First-principles data

amorphous InGaZnO4 quenched at 3 K/ps, In atom (bonded to 5 O; to 6 O without the defect; 3.77 Å from the defect) at an O vacancy holding two H (charge +2; as one H on metal and a hydroxyl; the missing O was bonded to 2 In, 1 Ga and 1 Zn; nearest metals Ga at 1.9 Å, Zn at 2.1 Å, In at 2.3 Å, In at 2.5 Å and Zn at 3.3 Å) by r2SCAN (remark: such values missed their lab check, which had only other elements; a learned potential made the glass) -> ¹¹⁵In NMR quadrupolar coupling parameter C_Q 308 MHz, electric field gradient asymmetry parameter 0.03